DFT results

rev-vdW-DF2 gives Co(CH2CHCH2)(CO)3* → Co(CO)3* + CH2CHCH2* over CoSi(100) terminated by Co and Si, CH3 precoverage 5.1 nm⁻² (periodic surface cell of 1.56 square nanometres) (remark: the barrier may be too high, as the path starts above the reactants' lowest state) a cobalt-carbon distance in the activated complex (bond being broken) of 3.12 angstrom, an abs(ν_imag) at the TS, rigid slab of 160 cm⁻¹, a net charge on the adsorbate at the saddle point (Bader partitioning) of -1.45 e and a zero-point energy correction to the forward activation energy of -0.07 eV.